Computed values

+2 charge state of a peroxide created by self-trapping of holes in a-In-Ga-O (In-to-Ga ratio of 1 to 2), on atoms within a few Å of an O site at the top of the valence band, originally bonded to Ga at 1.81 Å, Ga at 1.86 Å; DD-PBE0 (remark: a learned potential made the glass; not checked against measurements, and a related check on crystals missed; a single hole may be bound too weakly; one site in one model); effective correlation energy U: -0.42 eV
peroxide defect formed by hole self-trapping (charge state +2) in a-Ga₂O₃, in a few-Å radius around an O site at the VB edge, original nearest neighbors Ga 1.81 Å, Ga 1.90 Å, Ga 1.94 Å; HISS (remark: a learned potential made the glass; not checked against measurements, and a related check on crystals missed; a single hole may be bound too weakly; one site in one model; includes a lasting rearrangement of the glass); effective correlation energy U: -0.11 eV
one N atom replacing one O atom in amorphous In-Zn oxide (In:Zn atomic ratio 1:5), at an O site with original bond lengths of 2.02, 2.04 and 2.05 Å (Zn–O) and 2.30 Å (In–O); HISS (remark: a learned potential made the glass; not checked against measurements, and a related check on crystals missed; a single hole may be bound too weakly; one site in one model); effective correlation energy U: -0.41 eV
hydrogen interstitial near the interface between monoclinic HfO₂(001) and amorphous SiO₂, host a-SiO₂, depth from interface 1: 1.6 Å, bonded neighbors: 1 O at q = +1, 1 Si at q = -1; r2SCAN meta-GGA (remark: one site in one model; includes a wider rearrangement of the stack; the H stays a proton, with its electrons on the stack's own atoms; the same calculation in HSE06 missed its lab check); effective Hubbard correlation energy U of the defect at charge 0: -2.27 eV
substitutional N at the O site in amorphous InGaZnO₄, in place of an O atom that had two Ga neighbors at 1.83 and 1.85 Å and one Zn neighbor at 1.96 Å; HISS (remark: a learned potential made the glass; not checked against measurements, and a related check on crystals missed; a single hole may be bound too weakly; one site in one model); effective correlation energy U: 1.09 eV
interstitial C near the interface of SiO₂ with the polar 4H-SiC faces, (0001) and (000-1), 3.3 Å into the amorphous SiO2 from interface 1, the Si face, (0001), of 4H-SiC against SiO2, bonded to 1 O + 1 Si at charge +2, bonded to 1 O + 2 Si at charge -2; HSE06 hybrid DFT (remark: one site in one model; includes a wider rearrangement of the stack; this method missed its lab check); effective Hubbard correlation energy U of the defect at charge +1: 0.23 eV; effective Hubbard correlation energy U of the defect at charge 0: 2.18 eV; effective Hubbard correlation energy U of the defect at charge -1: 1.31 eV
an O vacancy near the interface of amorphous Al2O3 on amorphous In3GaZn2O8, 2.3 Å into the amorphous In3GaZn2O8 from interface 1, at a site bonded to 2 Ga + 1 Zn; r2SCAN meta-GGA (remark: one site in one model; includes a wider rearrangement of the stack; not converged with the cell's size; a lower structure may be missing; the same calculation in HSE06 missed its lab check); effective Hubbard correlation energy U of the defect at charge +1: -1.67 eV
nitrogen vacancy near the interface of silicon (001) with Si₄O₅N₂, distance to interface 1 = 4.1 Å, in a-Si₄O₅N₂, Si coordination number 3; HSE06 hybrid DFT (remark: one site in one model; the defect moves or rebonds away from this site; includes a wider rearrangement of the stack; this method missed its lab check); effective Hubbard correlation energy U of the defect at charge 0: -0.27 eV
interstitial H near the Si(110)/SiO₂ interface, bonded to 1 O (charge +1) or 1 Si (charge -1), 0.0 Å into Si from interface 2; HISS (remark: one site in one model; a charge may be bound only by the small cell; its depth differs with its charge; the same calculation in HSE06 missed its lab check); effective Hubbard correlation energy U of the defect at charge 0: -0.48 eV
a-InGaZnO (In:Ga:Zn = 3:1:2) with one O atom replaced by N, at an O site originally bonded to Zn at 1.94 Å, Ga at 1.95 Å, Zn at 2.06 Å, In at 2.24 Å; DD-PBE0 (remark: a learned potential made the glass; not checked against measurements, and a related check on crystals missed; a single hole may be bound too weakly; one site in one model; may include the glass's own relaxation); effective correlation energy U: -1.04 eV
an O vacancy near the interface of HfO2/SiO2 on Si(110), 2.5 Å into the amorphous SiO2 from interface 1, the upper (110) face of Si against SiO2, at a site bonded to 2 Si; HSE06 hybrid DFT (remark: one site in one model; not converged with the cell's size; this method missed its lab check); effective Hubbard correlation energy U of the defect at charge +1: -3.31 eV
one N atom replacing one O atom in amorphous In-Ga oxide (In:Ga atomic ratio 1:1), at an O site with original Ga–O bonds of 1.98 and 2.04 Å and In–O bonds of 2.16 and 2.54 Å; r2SCAN meta-GGA (remark: a learned potential made the glass; not checked against measurements, and a related check on crystals missed; a single hole may be bound too weakly; one site in one model); effective correlation energy U: -0.51 eV
O_i near the a-SiO₂/a-InGaZnO₄ interface, 3.0 Å deep in the a-InGaZnO₄ layer measured from interface 2, with bonds to 1 In and 1 O when charged +1, and to 3 In when charged -2; HISS (remark: one site in one model; includes a wider rearrangement of the stack; the same calculation in HSE06 missed its lab check); effective Hubbard correlation energy U of the defect at charge 0: 1.69 eV
oxygen interstitial defect in amorphous In-Ga-Zn oxide of metal composition In:Ga:Zn = 3:1:1, site hosting a peroxo group at defect charge 0, one O having In neighbors at 2.19 and 2.24 Å, its partner Zn at 2.05 Å and In at 2.21 and 2.22 Å; HSE06 (relaxed in HSE06) (remark: a learned potential made the glass; not checked against measurements, and a related check on crystals missed; one site in one model); effective correlation energy U: -0.59 eV
oxygen interstitial defect in amorphous In-Ga-Zn oxide of metal composition In:Ga:Zn = 4:1:1, at a site where it rests at charge 0 as a peroxide ion, with O bonded to In at 2.32 Å, In at 2.35 Å, Zn at 2.49 Å, and O bonded to In at 2.24 Å, In at 2.27 Å, In at 2.62 Å; HSE06 (relaxed in HSE06) (remark: a learned potential made the glass; not checked against measurements, and a related check on crystals missed; one site in one model; includes a lasting rearrangement of the glass); effective correlation energy U: -0.94 eV
oxygen interstitial defect in amorphous In-Ga-Zn oxide of metal composition In:Ga:Zn = 5:1:6, site forming a peroxide in charge state 0, one O bonded to Ga (1.88 Å) and Zn (1.98 Å), the other to two Zn (1.98 and 2.01 Å); HSE06 (relaxed in HSE06) (remark: a learned potential made the glass; not checked against measurements, and a related check on crystals missed; one site in one model; includes a lasting rearrangement of the glass); effective correlation energy U: -0.86 eV
interstitial H near the interface of amorphous Al2O3 on β-Ga2O3(-201), host a-Al₂O₃, depth from interface 2: 1.1 Å, bonded neighbors: 1 O at q = +1, 1 Ga at q = -1; HSE06 hybrid DFT (remark: one site in one model; the H stays a proton, with its electrons on the stack's own atoms; this method missed its lab check); effective Hubbard correlation energy U of the defect at charge 0: -2.70 eV
a-InGaZnO (In:Ga:Zn = 1:4:1) with one O atom replaced by N, O site, first coordination shell in the undefected structure: 3 Ga at 1.83, 1.87, 1.97 Å; r2SCAN meta-GGA (remark: a learned potential made the glass; not checked against measurements, and a related check on crystals missed; a single hole may be bound too weakly; one site in one model); effective correlation energy U: 0.30 eV
N on O's site in amorphous In-Ga oxide (In:Ga = 1:5), at an O site originally bonded to Ga at 1.87 Å, Ga at 1.94 Å, In at 2.16 Å; r2SCAN meta-GGA (remark: a learned potential made the glass; not checked against measurements, and a related check on crystals missed; a single hole may be bound too weakly; one site in one model; includes a lasting rearrangement of the glass); effective correlation energy U: -0.03 eV
oxygen vacancy near the a-Al₂O₃/a-InGa₃Zn₂O₈ interface, at a depth of 1.2 Å in amorphous Al₂O₃ from interface 1, with 2 Al and 1 Ga nearest neighbors; HSE06 hybrid DFT (remark: one site in one model; a nearby site is lower; a lower state of another sort isn't counted; includes a wider rearrangement of the stack; not converged with the cell's size; a lower structure may be missing; this method missed its lab check); effective Hubbard correlation energy U of the defect at charge +1: -0.83 eV
V_O near the SiO₂/Si₀.₅Ge₀.₅(001) interface, Si₀.₅Ge₀.₅ strained to Si, distance to interface 2 = 0.7 Å, in a-SiO₂, Si coordination number 2; HISS (remark: one site in one model; includes a wider rearrangement of the stack; the carrier is trapped on other atoms nearby; not converged with the cell's size; the same calculation in HSE06 missed its lab check); effective Hubbard correlation energy U of the defect at charge -1: -1.31 eV
interstitial O₂ molecule in amorphous In-Ga-Zn oxide (In:Ga:Zn = 1:1:4), at a site beside a void where it rests at charge 0 as a triplet O2 molecule, with O bonded to Zn at 2.41 Å, and O bonded to Zn at 2.22 Å; r2SCAN meta-GGA (remark: a learned potential made the glass; not checked against measurements, and a related check on crystals missed; one site in one model); effective correlation energy U: 0.73 eV
oxygen interstitial defect in amorphous In-Ga-Zn oxide of metal composition In:Ga:Zn = 4:2:3, at a site where it relaxes in charge state 0 to a peroxide ion, with O–In bonds of 2.11 and 2.29 Å on one O and 2.17 and 2.21 Å on the other; HISS (remark: a learned potential made the glass; not checked against measurements, and a related check on crystals missed; a single hole may be bound too weakly; one site in one model); effective correlation energy U: -0.44 eV
O vacancy in the near-interface region of amorphous HfO₂ on a single WS₂ layer, distance to interface 1 = 5.2 Å, in a-HfO₂, Hf coordination number 4; r2SCAN+rVV10 (remark: one site in one model; includes a wider rearrangement of the stack; not converged with the cell's size; a lower structure may be missing; the same calculation in HSE06 missed its lab check); effective Hubbard correlation energy U of the defect at charge +1: -1.57 eV